When the neutral Pd_i defect in Ba4PdSeI2 (space group P2/m, #10) (32-atom supercell, elemental reference states) is calculated with DFT-HSE06 (remark: doubtful: it includes the strain energy of another functional's geometry), the formation energy E_f is -0.51 eV.
We ran DFT-HSE06 on the neutral V_Mo defect in Zr2MoRh (space group P4/mmm, #123) (32-atom supercell, elemental reference states) (remark: doubtful: it includes the strain energy of another functional's geometry) and found that its formation energy E_f is 1.96 eV.
We ran optB88-vdW on the neutral V_Ca defect in SrCaRu2Ge2 (space group P4mm, #99) (24-atom supercell, elemental reference states) (remark: doubtful: it includes the strain energy of another functional's geometry) and found that its formation energy E_f is 2.66 eV.
We ran DFT-r2SCAN on the neutral Zn_Sr defect in BaSrZnWO6 (space group F-43m, #216) (40-atom supercell, elemental reference states) (remark: doubtful: the cell's symmetry or starting geometry may have kept it from a lower structure) and found that its formation energy E_f is 7.41 eV.
We ran MACE-MPA-0 (machine-learned potential) on the neutral V_Ti defect (12-fold site) in Ti4N (space group Pm-3m, #221) (N-rich environment, 35 atoms per supercell) and found that its formation energy E_f is 0.90 eV.
We ran DFT-r2SCAN on the neutral C_i defect in Ca4HfNb3N8 (space group R-3m, #166) (32-atom supercell, elemental reference states) and found that its formation energy E_f is 3.89 eV.
When the neutral Ga_Mg defect (next to 1 Ga, 10 Mg and 1 Mn) in Mg14MnGa (space group P-6m2, #187) (48-atom supercell, elemental reference states) is calculated with DFT-PBEsol, the formation energy E_f is -0.26 eV.
When the neutral V_Se defect (site 5 of 5) in CdZn5SSe5 (space group P3m1, #156) (36-atom supercell, elemental reference states) is calculated with MS-B86bl (remark: doubtful: it includes the strain energy of another functional's geometry), the formation energy E_f is 3.10 eV.
When the neutral S_W defect (6-fold site) in a sheet of WSTe (36-atom supercell, elemental reference states) is calculated with LAK (remark: doubtful: it includes the strain energy of another functional's geometry), the formation energy E_f is 5.31 eV.
We ran N12 on a neutral Cu vacancy in Mn4CuAl5 (space group P4/mmm) (40-atom cell, from the pure elements) (remark: doubtful: it includes the strain energy of another functional's geometry) and found that its formation energy E_f is 1.04 eV.
We ran PET-MAD-S 1.6 (machine-learned potential) on the neutral V_Ta defect in Ti2TaNbC4 (space group R-3m, #166) (32-atom supercell, elemental reference states) and found that its formation energy E_f is 6.67 eV.
We ran PET-OMat-S+D3(BJ) (machine-learned potential) on the neutral V_Si defect (4-fold site) in SnGe2Si3N8 (space group Imm2, #44) (28-atom supercell, elemental reference states) (remark: doubtful: the cell, or its vacuum, may be too small for this result) and found that its formation energy E_f is 8.34 eV.
When the neutral Sc_Ge defect in Sc4InGeC2 (space group P-6m2, #187) (32-atom supercell, elemental reference states) is calculated with r2SCAN+SOC (remark: doubtful: it includes the strain energy of another functional's geometry), the formation energy E_f is 1.77 eV.
When the neutral V_Ti defect in Zr2TiC2 (space group C2/m, #12) (30-atom supercell, elemental reference states) is calculated with SevenNet-l3i5 (machine-learned potential), the formation energy E_f is 3.76 eV.
When the neutral V_Sr defect (8-fold site) in Sr3Cr2O8 (space group C2, #5) (26-atom supercell, elemental reference states) is calculated with N12 (remark: doubtful: it includes the strain energy of another functional's geometry), the formation energy E_f is 5.08 eV.
We ran PET-OMAD-S (machine-learned potential) on the neutral V_Sn defect in Ag5InSn (space group P4/mmm, #123) (28-atom supercell, elemental reference states) and found that its formation energy E_f is 1.45 eV.